First-principles data

- gas-phase dissociative ionization e⁻ + ZrCl3(NHtBu) → ZrCl2(NHtBu)⁺ (rearranged) + Cl + 2 e⁻: PBE0-D3(BJ)//ωB97X-D3(BJ) (remark: not checked against measurements) thermochemical threshold E_th(0 K) 11.52 eV
- Ga1 N1, interstitial F atom, charge -1, no free-carrier scattering, 1e20 defects/cm³: r2SCAN + T-matrix and Boltzmann transport (remark: this method missed its lab check on dopants that give free carriers; the defect's scattering is probably a little low) avg. phonon-defect relaxation rate 1/τ_def (f = 1 THz) 0.060 ns⁻¹, avg. phonon-defect relaxation rate 1/τ_def (f = 1.5 THz) 0.29 ns⁻¹, avg. phonon-defect relaxation rate 1/τ_def (f = 2 THz) 0.90 ns⁻¹, avg. phonon-defect relaxation rate 1/τ_def (f = 3 THz) 4.4 ns⁻¹, avg. phonon-defect relaxation rate 1/τ_def (f = 4 THz) 15 ns⁻¹, avg. phonon-defect relaxation rate 1/τ_def (f = 6 THz) 31 ns⁻¹
- an O vacancy with added N near the interface of amorphous Al2O3 on amorphous In3GaZn2O8, 6.7 Å into the amorphous In3GaZn2O8 from interface 2: DFT-r2SCAN (remark: one site in one model; one charge is only metastable; the glass itself may hold the carrier; includes a wider rearrangement of the stack; the same calculation in HSE06 missed its lab check) +1/0 CTL referenced to the VBM of amorphous In₃GaZn₂O₈ 1.39 eV
- InGaZnO4 in P2/m, Hf on In's site next to interstitial O, Ga and Zn ordered in rows, charge 0, spin 1/2, on the In site with 6 O at a mean 2.19 Å, about Cs symmetry, nucleus: Ga with 5 O at 1.87 to 2.16 Å, 4.45 Å from the atom with the most spin, mean of 2 alike: DFT-HSE06 (remark: this charge is never the stable one; the isotropic part lacks core polarization) gallium-69 hyperfine parameter along the principal axis of weakest coupling -1.57 MHz, intermediate-magnitude principal value of the ⁶⁹Ga hyperfine tensor -2.13 MHz, gallium-69 hyperfine parameter along the principal axis of strongest coupling -2.23 MHz